Computed values

Q: What does r2SCAN give for the (10-10) surface of Sc3ZnN (R-3c) (5.3 Å film)?
A: The average distance from each atom to its closest neighbor is 2.200 Å, the film thickness (nucleus to nucleus) is 4.996 Å and the minimum interatomic distance is 1.933 Å.

Q: What does r2SCAN give for a Zr3PtCu2Al3(10-10) slab (No. 189) (film 17.0 angstroms in thickness)?
A: The average distance from each atom to its closest neighbor is 2.582 Å, the film thickness (nucleus to nucleus) is 15.84 Å and the minimum interatomic distance is 2.466 Å.

Q: What does HSE06 give for an Y2LuScO6(010) slab (No. 14) (film 10.9 angstroms in thickness)?
A: The average distance from each atom to its closest neighbor is 2.126 Å, the film thickness (nucleus to nucleus) is 9.737 Å and the minimum interatomic distance is 2.001 Å.

Q: What does r2SCAN give for the (10-10) surface of KSrSb (P63/mmc) (10.0 Å film)?
A: The average distance from each atom to its closest neighbor is 3.269 Å, the film thickness (nucleus to nucleus) is 8.435 Å and the minimum interatomic distance is 3.238 Å.

Q: What does PBEsol give for a (110) thin film of MoIr (thickness ≈ 10 Å, indexed as {100} in the underlying cubic cell, Cu substituted for the outermost Ir)?
A: The average distance from each atom to its closest neighbor is 2.633 Å, the geometric thickness (center to center of the outermost atoms) is 7.417 Å and the minimum distance d_min from a substitution site to any atom in the rest of the slab is 2.605 Å.

Q: What does HSE06 give for an ordered Cd0.25Zn0.75S(11-20) slab (No. 160) (film 3.9 angstroms in thickness)?
A: The average distance from each atom to its closest neighbor is 2.283 Å, the film thickness (nucleus to nucleus) is 2.618 Å and the minimum interatomic distance is 2.255 Å.

Task: estimate the PBEsol result for a Mn2Fe2Co(10-11) slab (No. 166) (film 4.2 angstroms in thickness) (remark: doubtful).
Answer: average distance from each atom to its closest neighbor 2.284 Å, film thickness (nucleus to nucleus) 3.571 Å and minimum interatomic distance 2.137 Å

Q: What does PBEsol give for the (001) surface of BaTeSe2 (C2/c) (14.4 Å film)?
A: The average distance from each atom to its closest neighbor is 2.740 Å, the film thickness (nucleus to nucleus) is 13.77 Å and the minimum interatomic distance is 2.539 Å.

Q: What does r2SCAN give for an YScAu2Ga2(11-20) slab (No. 164) (film 6.6 angstroms in thickness)?
A: The average distance from each atom to its closest neighbor is 2.712 Å, the film thickness (nucleus to nucleus) is 4.899 Å and the minimum interatomic distance is 2.569 Å.

Q: What does r2SCAN give for an IrAuSn4(101) slab (No. 123) (film 11.3 angstroms in thickness)?
A: The average distance from each atom to its closest neighbor is 2.751 Å, the film thickness (nucleus to nucleus) is 9.531 Å and the minimum interatomic distance is 2.644 Å.

Q: What does r2SCAN give for a (110) slab of hafnon (hafnium silicate) (film 4.6 angstroms in thickness)?
A: The average distance from each atom to its closest neighbor is 1.721 Å, the film thickness (nucleus to nucleus) is 4.210 Å and the minimum interatomic distance is 1.635 Å.

Q: What does HSE06 give for a Sn4OF6(010) slab (No. 19) (film 10.7 angstroms in thickness)?
A: The average distance from each atom to its closest neighbor is 2.077 Å, the film thickness (nucleus to nucleus) is 10.75 Å and the minimum interatomic distance is 2.010 Å.

Task: estimate the HSE06 result for a RbHg2InTe4(010) slab (No. 23) (film 13.2 angstroms in thickness).
Answer: average distance from each atom to its closest neighbor 2.820 Å, film thickness (nucleus to nucleus) 12.45 Å and minimum interatomic distance 2.640 Å

Q: What does r2SCAN give for the (11-20) surface of C40 TaSi2 (P6422) (10.3 Å film)?
A: The average distance from each atom to its closest neighbor is 2.545 Å, the film thickness (nucleus to nucleus) is 9.369 Å and the minimum interatomic distance is 2.451 Å.

Task: estimate the PBEsol result for a CeAgCd2(110) slab (No. 225) (film 5.0 angstroms in thickness).
Answer: average distance from each atom to its closest neighbor 3.035 Å, film thickness (nucleus to nucleus) 3.167 Å and minimum interatomic distance 3.024 Å

Task: estimate the PBEsol result for a CoCu2(001) slab (No. 139) (film 5.5 angstroms in thickness).
Answer: average distance from each atom to its closest neighbor 2.452 Å, film thickness (nucleus to nucleus) 3.547 Å and minimum interatomic distance 2.452 Å

Task: estimate the HSE06 result for the (100) surface of InGa4Sb5 (I-4) (14.7 Å film).
Answer: average distance from each atom to its closest neighbor 2.698 Å, film thickness (nucleus to nucleus) 13.76 Å and minimum interatomic distance 2.628 Å

Task: estimate the PBEsol result for a USbS(100) slab (No. 129) (film 6.0 angstroms in thickness).
Answer: average distance from each atom to its closest neighbor 2.756 Å, film thickness (nucleus to nucleus) 4.473 Å and minimum interatomic distance 2.605 Å

Task: estimate the r2SCAN result for a Ti5Ru4Ga(110) slab (No. 123) (film 8.7 angstroms in thickness).
Answer: average distance from each atom to its closest neighbor 2.565 Å, film thickness (nucleus to nucleus) 7.223 Å and minimum interatomic distance 2.428 Å

Task: estimate the r2SCAN result for the (11-20) surface of Ti2Ru4PtAl3 (R3m) (6.4 Å film).
Answer: average distance from each atom to its closest neighbor 2.549 Å, film thickness (nucleus to nucleus) 4.533 Å and minimum interatomic distance 2.484 Å

Task: estimate the HSE06 result for an ordered Mg0.4Cd0.6S0.2Te0.8(010) slab (No. 8) (film 6.7 angstroms in thickness).
Answer: average distance from each atom to its closest neighbor 2.647 Å, film thickness (nucleus to nucleus) 5.029 Å and minimum interatomic distance 2.422 Å

Task: estimate the PBEsol result for a (110) thin film of MoPtPd (thickness t ≈ 11 Å (ordered-cell indices), Ag substitution at the outermost Pd sites).
Answer: average distance from each atom to its closest neighbor 2.642 Å, geometric thickness (center to center of the outermost atoms) 9.673 Å and minimum distance d_min from a substitution site to any atom in the rest of the slab 2.746 Å

Task: estimate the r2SCAN result for a Mn2Ga2Sn(10-10) slab (No. 164) (film 7.5 angstroms in thickness).
Answer: average distance from each atom to its closest neighbor 2.530 Å, film thickness (nucleus to nucleus) 6.175 Å and minimum interatomic distance 2.488 Å

Q: What does HSE06 give for the (100) surface of BiBO3 (P21/c) (12.4 Å film)?
A: The average distance from each atom to its closest neighbor is 1.524 Å, the film thickness (nucleus to nucleus) is 10.44 Å and the minimum interatomic distance is 1.357 Å.

Q: What does r2SCAN give for the (001) surface of AuAg (Pmma) (10.0 Å film)?
A: The average distance from each atom to its closest neighbor is 2.844 Å, the film thickness (nucleus to nucleus) is 8.168 Å and the minimum interatomic distance is 2.834 Å.

Q: What does r2SCAN give for a MgRhSb(110) slab (No. 216) (film 10.9 angstroms in thickness)?
A: The average distance from each atom to its closest neighbor is 2.622 Å, the film thickness (nucleus to nucleus) is 8.728 Å and the minimum interatomic distance is 2.567 Å.

Q: What does r2SCAN give for a CoNiGe(10-10) slab (No. 189) (film 11.4 angstroms in thickness)?
A: The average distance from each atom to its closest neighbor is 2.376 Å, the film thickness (nucleus to nucleus) is 9.791 Å and the minimum interatomic distance is 2.328 Å.

Q: What does HSE06 give for a (001) slab of roterbärite (CuPdBiSe3) (film 13.3 angstroms in thickness)?
A: The average distance from each atom to its closest neighbor is 2.452 Å, the film thickness (nucleus to nucleus) is 11.42 Å and the minimum interatomic distance is 2.335 Å.

Q: What does PBEsol give for a (100) film of YHfSb (about 8 Å thick (on the ordered crystal's own axes), with Gd for the outermost Y)?
A: The average distance from each atom to its closest neighbor is 3.015 Å, the geometric thickness (center to center of the outermost atoms) is 6.587 Å and the minimum distance d_min from a substitution site to any atom in the rest of the slab is 3.082 Å.

Q: What does HSE06 give for the (11-20) surface of YAlCO (R-3m) (6.9 Å film)?
A: The average distance from each atom to its closest neighbor is 1.962 Å, the film thickness (nucleus to nucleus) is 5.202 Å and the minimum interatomic distance is 1.743 Å.

Task: estimate the HSE06 result for the (100) surface of CdZn2SSe2 (I-4m2) (6.0 Å film).
Answer: average distance from each atom to its closest neighbor 2.412 Å, film thickness (nucleus to nucleus) 4.505 Å and minimum interatomic distance 2.309 Å

Q: What does PBEsol give for a (100) thin film of TaSiP (thickness t ≈ 8 Å (ordered-cell indices), Nb substitution at the outermost Ta sites)?
A: The average distance from each atom to its closest neighbor is 2.492 Å, the geometric thickness (center to center of the outermost atoms) is 6.973 Å and the minimum distance d_min from a substitution site to any atom in the rest of the slab is 2.494 Å.